Calculations on the reaction O-H* + Mo(cht)(CO)3 → O-Mo(CO)3(cht·H)* (Mo(cht)(CO)3 = tricarbonyl(cycloheptatriene)molybdenum) on amorphous Ta2O5 with 4.7 OH per nm² (1.27 nm² cell, gas at 10 Pa) with transition-state theory on r²SCAN+rVV10 (remark: this method missed its lab check on sticking probabilities; one patch of a glass that a learned potential made; the saddle may be that of another motion; the slab has a lower form; with estimated vibrations) yield a Arrhenius activation energy of the reaction from the adsorbed state (250 °C) of 1.19 eV, a log10 of the prefactor of the reaction from the adsorbed state in s⁻¹ (250 °C) of 12.8, a log10 of the rate constant of the reaction from the adsorbed state in s⁻¹ (250 °C) of 1.4, a log10 of the reverse rate constant in s⁻¹ (250 °C) of 5.8 and a log10 of the forward rate per site in s⁻¹, ignoring the reverse reaction (250 °C) of -0.7.